Calculated properties

In2SeS, two-dimensional crystal, in-plane strain: +3%, biaxial
functional: PBEsol
remark: doubtful
E_vac − E_VBM: 6.0 eV

W2MoS6, two-dimensional crystal, uniaxial Δa/a_0 = +2.4%, with a the shortest lattice vector
functional: HSE03
E_vac − E_VBM: 6.1 eV

SnSSe, two-dimensional crystal, in-plane uniaxial ε = +0.75%, ⊥ shortest lattice translation
functional: r2SCAN
remark: doubtful
E_vac − E_VBM: 6.7 eV

ZrS2, two-dimensional crystal, in-plane strain: +2%, biaxial
functional: r2SCAN
E_vac − E_VBM: 6.9 eV

BiInSb4Te9, sheet, -1.6% biaxial strain in its plane
functional: PBE
remark: doubtful: the k-points may have missed a band edge, or a crossing of bands
E_vac − E_VBM: 4.7 eV

PtTe2, two-dimensional crystal
functional: PBE
E_vac − E_VBM: 4.8 eV

SnCdSSe, two-dimensional crystal, in-plane strain: -1.6%, biaxial
functional: SCAN
remark: doubtful
E_vac − E_VBM: 3.9 eV

LiO4Br, two-dimensional crystal
functional: LDA
E_vac − E_VBM: 8.4 eV

PtS2, two-dimensional crystal
functional: HSE06
E_vac − E_VBM: 7.0 eV

TeI, sheet, +0.75% biaxial strain in its plane
functional: PBEsol
E_vac − E_VBM: 5.4 eV

WSeTe, two-dimensional crystal
functional: r2SCAN+SOC
remark: doubtful
E_vac − E_VBM: 5.3 eV

MoTe2, two-dimensional crystal, in-plane uniaxial ε = +3%, ⊥ shortest lattice translation
functional: HSE06@PBE
E_vac − E_VBM: 5.0 eV